Calculations on the (0001) surface of Ti2Pd2Sn [R-3m] (4.7 Å film) with DFT (r2SCAN) yield a density of states within about 0.2 eV of the Fermi level of 0.563 states/eV per atom, a spin polarisation near the Fermi level of 51.27 % and a largest spin moment on one atom of 0.622 μB.
With DFT (PBEsol), we obtain for the (100) facet of Mn<sub>2</sub>Fe<sub>3</sub>Ni<sub>2</sub> [No. 12] (14.8 Å slab) (remark: not the ground state; doubtful) a net moment of 0.2 μB per atom.
Calculations on the (11-20) facet of Ti<sub>2</sub>AlC [No. 160] (9.1 Å slab) with DFT-LDA yield a density of states within about 0.2 eV of the Fermi level of 0.765 states/eV per atom.
With DFT (r2SCAN), we obtain for the (0001) facet of Ta<sub>4</sub>Mo [No. 166] (14.1 Å slab) a theoretical band gap of 0.0 eV.
Calculations on MgAg<sub>6</sub>Bi [No. 187] with DFT (r2SCAN) yield a density of states within about 0.4 eV of the Fermi level of 0.305 states/eV per atom.
With DFT (PBEsol), we obtain for Sc<sub>2</sub>TiZnN [No. 123] a volume of 15 Å³ per atom.
With mBEEF, we obtain for the (0001) surface of VMo4 [R-3m] (4.5 Å film) (remark: doubtful: it includes the strain energy of another functional's geometry) a surface energy of 3.1 J/m².
With hybrid DFT (HSE06), we obtain for the (010) facet of Sc<sub>4</sub>CP<sub>2</sub> [No. 55] (10.3 Å slab) (remark: doubtful: it includes the strain energy of another functional's geometry) a surface energy of 1.7 J/m².
Calculations on Pd<sub>Al</sub> in Al<sub>2</sub>O<sub>3</sub> [No. 60] (site fraction 1/16) with r²SCAN+D3(BJ) yield a net spin moment of the cell of 1 μB and a largest spin moment on one atom of 0.581 μB.
With DFT-LDA, we obtain for SnGe<sub>9</sub>Si<sub>2</sub> [No. 115] a theoretical gap between filled and empty levels of 0.000 eV.
With DFT (r2SCAN), we obtain for Ta<sub>Y</sub> (site 1 of 3) in Y<sub>5</sub>Ag [No. 123] (site fraction 1/20) (remark: doubtful) a substitution energy of 1.3 eV.
Calculations on a neutral O vacancy (site 2 of 3) in NbTi3O8 [C2/m] (36-atom cell) with DFT (r2SCAN) (remark: doubtful: the average over energy may be far from the value at the Fermi level itself, and can even change the other way) yield a density of states within about 0.4 eV of the Fermi level of 0.513 states/eV per atom.
Calculations on a thin (010)-oriented layer of CaMg<sub>5</sub>Sn<sub>6</sub> (thickness ≈ 14 Å, indexed as {110} in the underlying tetragonal cell) with hybrid DFT (HSE06) (remark: doubtful) yield a density of states within about 0.2 eV of the Fermi level of 0.380 states/eV per atom.
Calculations on Cd<sub>In</sub> (12-fold site) in Sc<sub>3</sub>Rh<sub>2</sub>In<sub>4</sub> [No. 174] (site fraction 1/12) with DFT (PBEsol) yield a density of states within about 0.4 eV of the Fermi level of 0.554 states/eV per atom.
Calculations on Pb<sub>Nb</sub> (5-fold site) in γ-Nb<sub>4</sub>N<sub>3</sub> [No. 139] (site fraction 1/20) with GAM yield a substitution energy of 5.1 eV.
With hybrid DFT (HSE06), we obtain for the (010) surface of SrHN [Pnma] (9.7 Å film) (remark: doubtful: it includes the strain energy of another functional's geometry) a surface energy of 0.8 J/m².
With HISS, we obtain for Cd<sub>Au</sub> (site 1 of 3) in Y<sub>4</sub>Au<sub>3</sub>Al [No. 25] (site fraction 1/12) a density of states within about 0.4 eV of the Fermi level of 0.613 states/eV per atom.
With PET-OMAD-S (machine-learned potential), we obtain for Pd2AgSn4 [C2/m] a volume of 22 Å³ per atom.
With PET-MAD-S 1.6 (machine-learned potential), we obtain for the (010) facet of ScAuSnS<sub>2</sub>Se [No. 63] (14.0 Å slab) a surface energy of 0.2 J/m².
With DFT (r2SCAN), we obtain for a thin (001)-oriented layer of ZrAgAl (about 11 Å thick, orientation given in the ordered crystal's axes, with copper in place of the outermost silver) a work function of 3.8 eV.
Calculations on neutral V<sub>Te</sub> in SrTeO<sub>4</sub> [No. 88] (24 atoms per supercell) with hybrid DFT (HSE06) yield a mean outward shift of the defect site's first shell of neighbours of -0.501 Å and a largest shift of a host atom of 0.756 Å.
With DFT-LDA, we obtain for Sc<sub>2</sub>Zn<sub>3</sub>Si [No. 69] an energy of formation of -0.5 eV per atom.
Calculations on the (11-20) surface of MgLa2VO6 [R-3] (5.5 Å film) with DFT (PBEsol) yield an ionization potential of 3.1 eV.
Calculations on the (11-20) facet of Hf<sub>4</sub>AuZnC<sub>2</sub> [No. 187] (8.1 Å slab) with r²SCAN+SOC yield a work function of 3.4 eV.